cubic yttrium(III) oxide, vacancy on the Y sublattice paired with N substituting for O (VY–NO), charge -1, spin 1/2, on the Y site with 6 O at a mean 2.28 Å, about C1 symmetry, nucleus: Y with 5 O at 2.25 to 2.30 Å and 1 N at 2.41 Å, 2.41 Å from the atom with the most spin | HSE06 hybrid DFT (remark: this charge is never the stable one; the isotropic part lacks core polarization) | ⁸⁹Y Fermi contact coupling a_iso 5.32 MHz | ⁸⁹Y dipolar hyperfine coupling constant T (A∥ = A_iso + 2T) -0.73 MHz